Computed values

Q: What does ωB97M-V//ωB97X-D3(BJ) give for gaseous GaH(NH3) (name: amminehydridogallium) (remark: the ion is at best metastable)?
A: The Ga 4p character of the excess-electron orbital in the fragmented anion is 99 % and the spatial extent (rms radius) of the excess-electron orbital in the fragmented anion is 2.6 Å.

Q: What does RPBE//r²SCAN+rVV10 give for a neutral As atom on Ge's site in clean Ge(001)-(2×1) surface (surface cell area 1.28 nm²) (remark: r2SCAN+rVV10 missed its lab check)?
A: The segregation energy from layer 9 to the surface layer, negative if favorable is -0.76 eV, the E(layer 2) − E(layer 9) is -0.45 eV, the E<sub>seg</sub>(9→3), inter-row site, negative = favourable is -0.16 eV, the E<sub>seg</sub>(9→3), site below a dimer row, negative = favourable is -0.42 eV, the fourth-layer segregation energy between the dimer rows, referenced to the ninth layer, negative if favourable is -0.17 eV and the energy of the atom in the fourth layer under a dimer row relative to the ninth layer is -0.35 eV.

Q: What does transition-state theory with Eckart tunneling on r²SCAN-D4//ωB97X-D3(BJ) give for the gas-phase ligand exchange Pt(CH3)3Cp + AlH3 → PtH(CH3)3 + AlH2Cp (remark: not checked against measurements; one step's saddle wasn't found in DFT; the pair may be trapped as a complex)?
A: The log₁₀ of the rate coefficient in cm³ molecule⁻¹ s⁻¹ at 100 °C in the high-pressure limit is -17.5, the log₁₀ of the rate coefficient in cm³ molecule⁻¹ s⁻¹ at 200 °C in the high-pressure limit is -15.4, the log₁₀ of the rate coefficient in cm³ molecule⁻¹ s⁻¹ at 300 °C in the high-pressure limit is -14.4 and the log₁₀ of the rate coefficient in cm³ molecule⁻¹ s⁻¹ at 400 °C in the high-pressure limit is -14.2.

Task: estimate the ωB97X-D3(BJ) result for gaseous Ni(CO) (name: carbonylnickel).
Answer: R_Ni–C 1.682 Å

Q: What does DD-PBE0 on r²SCAN geometries give for an added Co atom in organosilicate glass (SiCOH), methyl-to-silicon ratio 2:3 (charge state +1, averaged over cells) (remark: not checked against measurements; the glass is a bond-switching model)?
A: The E<sub>m</sub> (10 Å, from lowest-energy site) is 0.80 eV.

Q: What does rev-vdW-DF2 give for the band of the Si-H stretch of SiH bonded to three Si (one mode per cell) at the reacting site after the step SiH3Cl(g) → SiH2Cl* + H* (at the two atoms of one dimer (bare Si and bare Si)) on bare Si(001)-2×1 (2.4 nm² supercell) (remark: the product may have lower forms)?
A: The harmonic frequency is 2078 cm^-1.

Q: What does r²SCAN+rVV10 give for layered perovskite Sr<sub>2</sub>TiO<sub>4</sub> (Ruddlesden-Popper) with 2 K in place of Sr and 2 Ta in place of Ti for every 4 formula units (lowest arrangement found, stress-free, space group P4mm, the ideal Ruddlesden-Popper cell's axes a ≤ b) (remark: not checked against measurements)?
A: The lattice parameter along the a axis is 3.926 Å, the cell length b is 3.926 Å, the lattice parameter c is 12.772 Å, the cell volume per formula unit is 98.45 Å^3 and the mean metal–anion–metal bridging angle between octahedra is 174.6 degrees.

Task: estimate the PBEsol + harmonic transition-state theory on rescaled r²SCAN geometries and vibrations result for diffusion of interstitial chlorine in NiAl [Pm-3m] (remark: not checked against measurements; the small cell strains the interstitial, raising its energy; the small cell strains the saddle, raising its energy; most of the impurity would be trapped at vacancies, so a measured diffusivity would be lower).
Answer: log₁₀[D(100 °C)/(m² s⁻¹)] -10.5, log₁₀[D(400 °C)/(m² s⁻¹)] -8.9, log₁₀[D(800 °C)/(m² s⁻¹)] -8.2, Arrhenius activation energy E<sub>a</sub> of diffusion at 400 °C 0.26 eV and log10 of the diffusion pre-exponential factor D<sub>0</sub> (m²/s) at 400 °C -7.0

Q: What does rev-vdW-DF2 give for adsorbed CH<sub>3</sub> on bare Ru(0001) (not dissociated, surface concentration 0.99E14 cm-2)?
A: The shortest C_ads–Ru_surf bond distance is 2.28 Å.

Task: estimate the ωB97M-V//ωB97X-D3(BJ) result for gaseous Mo(NtBu) (name: (tert-butylimido)molybdenum) (remark: a ground state's spin is unsure).
Answer: Mo 5s contribution to the orbital from which the electron is removed in vertical ionisation 78 %, Mo 4d contribution to the orbital from which the electron is removed in vertical ionisation 18 % and r<sub>rms</sub> of the orbital vacated on vertical ionisation 2.0 Å

Task: estimate the HSE06 on r²SCAN geometries result for an O atom (bonded to 2 Ga and 1 Zn; 3.45 Å from the defect) at an O vacancy (charge +2; the missing O was bonded to 1 Ga and 2 Zn; nearest metals Zn at 2.4 Å, Zn at 2.6 Å, Ga at 2.8 Å, Ga at 3.4 Å and Ga at 3.4 Å) in amorphous multicomponent oxide with In, Ga and Zn cations in a mole ratio of 1:3:2 (remark: such values missed their lab check; a learned potential made the glass).
Answer: NQCC C_Q for ¹⁷O 6.60 MHz

Q: What does B3LYP-D4/C-PCM with 12 explicit outer waters give for aqueous [Fe(C10H12N2O8)(H2O)]⁻ (pentagonal bipyramidal, sextet, ligand bound by 2 amine N and 4 carboxyl O; ligand, in any protonation state: ethylenediaminetetraacetate) (remark: a ligand is largely a radical, so the oxidation state is only formal)?
A: The average Fe–O bond distance for coordinated carboxy groups is 2.053 Å, the mean coordination bond length ⟨Fe–N(amine)⟩ is 2.369 Å, the Fe–water bond distance (avg.) is 2.097 Å, the hydrogen-bond number N<sub>HB</sub> (donor: solute, acceptor: outer waters) is 2 and the no. of H-bonds accepted from outer H₂O is 7.

Q: What does r²SCAN+rVV10 give for one Kr atom in amorphous SiBCN containing 8 atomic percent hydrogen (modeled as Si<sub>28</sub>B<sub>24</sub>N<sub>54</sub>C<sub>8</sub>H<sub>10</sub>) (migration saddle point at a single cell's bottleneck, within a ring of 8 Si, 3 B and 11 N, nearest atom of the unperturbed glass 1.94 Å from the center, Kr–H the shortest contact at 2.37 Å) (remark: the glass is a bond-switching model)?
A: The highest harmonic vibrational wavenumber of the guest in the rigid glass is 220 cm^-1 and the 2nd largest harmonic wavenumber of the guest species with the host immobilized is 110 cm^-1.

Q: What does transition-state theory on r²SCAN+rVV10 give for the reaction SiMe3(NHSiMe3) → hmds* + H* (by N-H scission; SiMe3(NHSiMe3) = hexamethyldisilazane) on bare (110) face of molybdenum (surface cell area 1.12 nm², p = 10 Pa) (remark: this method missed its lab check on sticking probabilities; assumes that the H is carried off; with estimated vibrations)?
A: The base-10 logarithm of the per-site net rate in s⁻¹ at 150 °C, assuming no competing reactions is 2.7, the base-10 logarithm of the per-site net rate in s⁻¹ at 250 °C, assuming no competing reactions is 1.8, the base-10 logarithm of the per-site net rate in s⁻¹ at 350 °C, assuming no competing reactions is 1.2 and the base-10 logarithm of the per-site net rate in s⁻¹ at 450 °C, assuming no competing reactions is 0.8.

Q: What does DD-r²SCAN give for a missing oxygen atom adjacent to hydrogen in an interstitial position in alpha-quartz SiO<sub>2</sub> (most favourable atomic arrangement for each defect charge) (remark: not checked against measurements)?
A: The lowest eigenvalue of the elastic dipole tensor in charge state +1, with the Fermi level at the VBM (positive for lattice expansion) is -5.2 eV, the intermediate principal component of the defect elastic dipole in charge state +1, Fermi energy at the valence-band maximum, positive for a defect that expands the host is -1.9 eV and the largest elastic dipole eigenvalue at charge +1, Fermi energy at the valence-band maximum (positive if the lattice expands) is 2.5 eV.

Task: estimate the HSE06 ΔSCF on r²SCAN+rVV10 geometries result for a C atom (in C2H6Ga; bonded to 3 H and Ga; one of 2 alike) of the adsorbed product of the step O-H* + GaMe3 → O-GaMe2* + CH4 on hydroxylated wurtzite ZnO(0001), with 5.6 bridging OH per nm² (coverage 0.92 per nm²) (remark: not checked against measurements; the slab has an unscreened polarization field; the product may have lower forms).
Answer: C 1s core-level shift relative to C bonded to 3 H and Ga in gas-phase GaMe3 -2.57 eV

Q: What does HSE06 on r²SCAN+rVV10 geometries give for Al<sub>0.67</sub>Sc<sub>0.33</sub>N, layered hexagonal, buckling suppressed by constraint, Si dopant on 12.5% and compensating V<sub>cation</sub> on 4.17% of cation sites (fully relaxed, single Al<sub>24</sub>Sc<sub>16</sub>Si<sub>6</sub>N<sub>48</sub> SQS) (remark: this method missed its lab check)?
A: The computed band gap (counting any defect levels) is 2.97 eV.

Q: What does PBE0-D3(BJ)//ωB97X-D3(BJ) give for the gas-phase dissociative electron attachment e⁻ + MoCpBr → MoBr⁻ + Cp (remark: not checked against measurements)?
A: The thermodynamic threshold (T = 0 K) is 2.42 eV.

Task: estimate the scalar-relativistic MP2 result for an isolated pair of neutral Br and I atoms (lowest electronic state found, relative to the separate atoms) (remark: not checked against measurements).
Answer: energy relative to the separated atoms at R = 1.3 Å 69.27 eV, energy relative to the separated atoms at R = 1.4 Å 46.20 eV, energy relative to the separated atoms at R = 1.5 Å 30.17 eV, energy relative to the separated atoms at R = 1.6 Å 19.09 eV, energy relative to the separated atoms at R = 1.8 Å 6.356 eV and energy relative to the separated atoms at R = 2 Å 0.684 eV

Task: estimate the r²SCAN+rVV10 result for the reaction H* + H* → H2(g) (recombinative desorption) at neighbouring atoms of two dimers in one row (Si-H and Si-H) on hydrogen-passivated silicon (001) 2×1 surface with one Sn neighbour in the top layer, at the nearest equivalent site not bonded to the reaction site (surface cell area 2.36 nm²) (remark: this method missed its lab check on barriers).
Answer: E<sub>a</sub> 2.33 eV, backward barrier from the adsorbed products 0.06 eV and E<sub>a</sub>,overall incl. desorption (largest energy increase from any state to a later one) 2.33 eV

Q: What does r²SCAN+rVV10 give for one Ru atom on a free-standing 1H-WSe<sub>2</sub> monolayer with a top-bottom Se vacancy pair at the closest possible separation (in its adsorbed configuration) (remark: this method missed its lab check)?
A: The distance from the sheet's mid-plane is 1.97 Å.

Q: What does DD-r²SCAN give for copper at the hafnium position in HfSiO<sub>4</sub> [I4<sub>1</sub>/amd] (most favourable atomic arrangement for each defect charge) (remark: not checked against measurements)?
A: The ε(−1/−2) − E<sub>v</sub> is 2.20 eV, the pressure coefficient of the (-1/-2) charge transition level with respect to the valence band edge is 21 meV/GPa and the pressure dependence of the (-1/-2) level depth below E<sub>C</sub>, d(E<sub>C</sub> − E<sub>T</sub>)/dP is 3 meV/GPa.

Task: estimate the transition-state theory on HSE06-D3(BJ)//r²SCAN+rVV10 result for the reaction SiH2CH3* → SiH* + CH4(g) (elimination from an adsorbed fragment; the group's CH3 leaves with one of its own H atoms) at the two atoms of one dimer (Ge-SiH2CH3 and Ge-H) on otherwise H-passivated Ge(001)-2×1 surface (surface cell area 2.56 nm²) (remark: not checked against measurements).
Answer: common logarithm of the rate constant in s⁻¹ for going from the path's initial state over the barrier at 300 °C -11.5, common logarithm of the rate constant in s⁻¹ for going from the path's initial state over the barrier at 400 °C -7.9 and common logarithm of the rate constant in s⁻¹ for going from the path's initial state over the barrier at 500 °C -5.1

Task: estimate the RPBE result for interstitial C at the coincidence interface of tetragonal MoSi2(110) with TiN(001) (1 solute per 1.06 nm², 6:12 surface unit cell match, twist angle 1.7°, TiN strain 2.7% and -3.8%) (remark: the same calculation in r2SCAN missed its lab check; an idealized interface, with no sites tried inside the TiN).
Answer: ΔW<sub>sep</sub> per solute atom (Rice-Wang), solute on the TiN fracture surface, negative for embrittlement 1.35 eV

Task: estimate the r²SCAN+rVV10 result for a surface N atom (bonded to H and Si, and to Zr of the adsorbate; accepting an H bond from N; 0.1 Å above the adsorbate-free surface's top heavy atom) beside the adsorbed product of the step N-H* + Zr(NMe2)4 → N-Zr(NMe2)3* + HNMe2 on β-Si<sub>3</sub>N<sub>4</sub> (0001) with surface densities of 6.0 nm⁻² for NH<sub>2</sub> and 6.0 nm⁻² for NH (adsorption density 0.67 nm⁻²) (remark: the product may have lower forms).
Answer: r(N-H) 1.01 Å, r(N-Si) 1.70 Å, N(surface)-Zr(adsorbate) bond distance 2.14 Å and acceptor···H separation in the H bond accepted from N–H 2.23 Å

Q: What does r2SCAN meta-GGA give for Be/Hf co-substituted wurtzite AlN with cation-site fractions of 25% Be and 25% Hf (fully relaxed, single Al<sub>24</sub>Be<sub>12</sub>Hf<sub>12</sub>N<sub>48</sub> SQS) (remark: not checked against measurements)?
A: The cell parameter a is 3.220 Å and the lattice constant c is 4.836 Å.

Task: estimate the ωB97M(2)//PBE0-D3(BJ) result for the gas-phase reaction Ge(NMe2)4 + HF → GeF(NMe2)3 + HNMe2 (remark: not checked against measurements; the reactants first form a complex; the barrier from the reactants' complex may be much higher).
Answer: ΔH‡ (298 K), one step, relative to separated reactants -1.4 kJ mol⁻¹

Q: What does r²SCAN ΔSCF give for a Zn atom (neighbours O at 1.87, 1.93 and 1.96 Å; nearest metal Zn at 3.13 Å; 2.93 Å from the defect) at interstitial H (charge +1; as a hydroxyl; nearest metals Zn at 2.3 Å, Ga at 2.4 Å, Zn at 2.9 Å, Zn at 3.0 Å and In at 3.0 Å) in amorphous multicomponent oxide with In, Ga and Zn cations in a mole ratio of 2:1:1 (remark: not checked against measurements; a learned potential made the glass; the structure isn't a minimum in HSE06; without the cell's charged background, about 0.2 eV higher per unit of positive charge)?
A: The XPS chemical shift ΔE<sub>b</sub> of the Zn 2p level relative to its mean in the defect-free film is 0.67 eV.

Q: What does PBEsol (partly with r²SCAN force constants) + T-matrix and Boltzmann transport give for silicon in an interstitial position in c-BN (neutral, defect concentration 1 × 10²⁰ cm⁻³) (remark: the same calculation in r2SCAN missed its lab check; from a small supercell, whose images affect the defect strongly)?
A: The phononic thermal conductivity k<sub>ph</sub> at 200 K is 319 W/m-K, the phononic thermal conductivity k<sub>ph</sub> at 400 K is 214 W/m-K and the phononic thermal conductivity k<sub>ph</sub> at 600 K is 193 W/m-K.

Task: estimate the HSE06 hybrid DFT result for zinc at the silicon position in sinoite (Si<sub>2</sub>N<sub>2</sub>O) (charge +1, spin 3/2, about C1 symmetry, nucleus: N with 2 Si at 1.74 to 1.75 Å and 1 Zn at 1.97 Å, with the most spin, mean of 2 alike) (remark: not fully relaxed).
Answer: ¹⁴N Fermi contact hyperfine constant 10.4 MHz, dipolar hyperfine coupling T of ¹⁴N (A∥ = A<sub>iso</sub> + 2T) 12.5 MHz, ¹⁴N NQCC 4.83 MHz, nuclear quadrupole coupling asymmetry η 0.34, local spin population from Voronoi analysis 0.829 electrons and spin-up minus spin-down s occupation in the atom's PAW sphere 0.021 electrons

Task: estimate the HSE06+D3(BJ) + transition-state theory with a kT/h prefactor result for a regular B-N bond near the interface of h-BN on monolayer MoS2 (1.8 Å into the h-BN from interface 1, total charge 0, reaction: among the atoms of B-N + H2, a step that breaks H-H and forms B-H and N-H) (remark: one path at one site in one model; a more direct path may be much lower; an end point may not be fully relaxed; may include a change elsewhere in the stack; not checked against measurements).
Answer: log10 of the forward rate constant (s⁻¹) from the ZPE-corrected barrier at 125 °C -9.1, log10 of the forward rate constant (s⁻¹) from the ZPE-corrected barrier at 400 °C 0.1, log10 of the ZPE-corrected reverse rate constant in s⁻¹ at 125 °C 8.0 and log10 of the ZPE-corrected reverse rate constant in s⁻¹ at 400 °C 10.2

Task: estimate the r²SCAN+rVV10 result for perovskite CaTiO3 with 2 Sn for Ti in 8 formula units (one quasi-random cell, stress-free, space group P21, pseudocubic axes a ≤ b ≤ c) (remark: not checked against measurements; includes local shifts around the defects).
Answer: polar displacement parallel to a averaged over titanium sites 0.006 Å, mean polar displacement Δ_Ti along b 0.000 Å, site-averaged Ti polar displacement δ<sub>c</sub> 0.000 Å and P<sub>ion</sub> (formal charges) 0.4 μC/cm²